Simulation summary

| formula | symmetry | case | method | remark | result |
|---|---|---|---|---|---|
| Fe6CoNi2Si3 | Imm2 | - | SevenNet-0 (machine-learned potential) | - | formation energy from the elements -0.35 eV atom⁻¹ |
| Cu3Al | Imm2 | cell parameters taken from Ag3Al | DFT-r2SCAN | without LO-TO splitting | maximum zone-center phonon frequency (no LO-TO splitting) 128 cm^-1 |
| calcium pyrotantalate (Ca2Ta2O7) | C2/m | - | HISS | - | calculated smallest direct gap 7.287 eV |
| Ag2Sn3 | P-3m1 | cell parameters taken from Ag2In3 | PBEsol+SOC | - | electronic density of states near the Fermi level (within about 0.2 eV) 0.435 states/eV per atom |
| TaCuZn2 | P4/mmm | - | r2SCAN+SOC | - | atomic volume 14.1 Å³ per atom |
| As2Sb2S3Se3 | R3m | - | rVV10 | - | calculated band gap 0.32 eV |
| VC | Cmcm | - | HSEsol | - | electronic density of states near the Fermi level (within about 0.2 eV) 0.327 states/eV per atom; average electron speed at the Fermi level 6.603 10⁵ m/s |
| CdLa3O | Pm-3m | uniaxial strain ∥ [110]: +2% | PET-MAD-S 1.6 (machine-learned potential) | - | frequency of the lowest Γ-point optical mode (negative values denote imaginary frequencies) 57.11 cm^-1 |
| CaMgVI6 | P312 | (0001) in-plane biaxial strain of +1% | PBEsol+DMFT | - | largest screened d-shell local moment in the paramagnetic phase 3.016 μ_B; maximum short-time (τ = 0) d-shell moment 3.099 μ_B |
| W2MoS3Se3 | Cm | - | HSE06+D3(BJ) | doubtful: it includes the strain energy of another functional's geometry | formation energy from the elements -0.83 eV atom⁻¹ |
| TiIrGa5 | P4/mmm | - | DFT-r2SCAN | - | atomic volume 16.1 Å³ per atom |
| BeZn4STe4 | I-4 | - | DFT-r2SCAN | - | formation energy from the elements -0.61 eV atom⁻¹ |
| Cs2LiAlCl6 | Fm-3m | 1 GPa | DFT-r2SCAN | - | low-frequency dielectric constant 13.8 |
| CaGaTaO5 | C2/c | - | HSE06+BSE | - | binding energy of the lowest Q = 0 exciton 0.656 eV; n(589 nm) with excitonic effects 2.088 |
| Rb2AuAs | Cmcm | on the lattice of Cs2AuAs | PET-OMAD-S+D3(BJ) (machine-learned potential) | doubtful: it relaxed to a cell whose proportions differ from the given one's by over 8%; without LO-TO splitting | maximum zone-center phonon frequency (no LO-TO splitting) 206 cm^-1 |
| Zn2ScSn | P4/mmm | - | rSCAN | - | calculated band gap 0.00 eV |
| ZrCo2P2 | P-3m1 | uniaxial strain ∥ [11-20]: +1% | DFT-r2SCAN | - | frequency of the lowest Γ-point optical mode (negative values denote imaginary frequencies) 167.9 cm^-1 |
| KLiMgSe2 | I-4m2 | - | RPA@r2SCAN | - | formation energy from the elements -1.50 eV atom⁻¹ |
| Hf3Mo | Immm | - | DFT (LDA) | without LO-TO splitting | maximum zone-center phonon frequency (no LO-TO splitting) 195 cm^-1 |
| Cd2Zn4S3Se3 | P3m1 | - | DFT-r2SCAN | - | electron band mass 0.15 m0 |
| Zn3Ru | P6_3/mmc | - | MACE-MPA-0 (machine-learned potential) | - | formation energy from the elements -0.11 eV atom⁻¹ |
| Ir2PdGa3 | P4/mmm | - | DFT-r2SCAN | - | out-of-plane (c-axis) ρλ product 11.52 10⁻¹⁶ Ω m² |
| Hf2TiSe3S3 | P1 | - | HSE03 | doubtful: it includes the strain energy of another functional's geometry | enthalpy of mixing ΔH_mix from the R-3 end members Hf2TiSe6 and Hf2TiS6 0.065 meV atom⁻¹ |
| Sc2Co2MnFeGe4 | C222 | - | DFT-r2SCAN | not the ground state; without LO-TO splitting | maximum zone-center phonon frequency (no LO-TO splitting) 318 cm^-1 |
| Pb2CuS3 | Immm | - | MS-B86bl | - | electronic density of states near the Fermi level (within about 0.2 eV) 0.139 states/eV per atom |
| titanium trialuminide (TiAl3) | Pm-3m | 12 GPa | GW (G0W0@PBEsol) | - | electronic density of states near the Fermi level (within about 0.2 eV) 0.571 states/eV per atom; average electron speed at the Fermi level 5.415 10⁵ m/s |
| rock-salt ScS | Fm-3m | +3.6% uniaxial strain along [110], other dimensions held | PET-OMat-S (machine-learned potential) | - | frequency of the lowest Γ-point optical mode (negative values denote imaginary frequencies) 270.4 cm^-1 |
| aluminum monoxide (AlO) | Imm2 | cell parameters taken from GaO | SG4 | without LO-TO splitting | maximum zone-center phonon frequency (no LO-TO splitting) 625 cm^-1 |
| Ge2Si | I-4m2 | sheared by +1.5% between the [001] and [110] axes | DFT-HSE06 | - | calculated smallest direct gap 1.024 eV |
| In3AlAsSb3 | Amm2 | - | MS-PBEl | - | atomic volume 32.4 Å³ per atom |
| Cd4SnTe5 | R-3m | - | DFT-PBEsol | - | atomic volume 27.7 Å³ per atom |
| ordered In0.6Al0.4As | R3m | 1 GPa | DFT-HSE06 | - | atomic volume 25.8 Å³ per atom |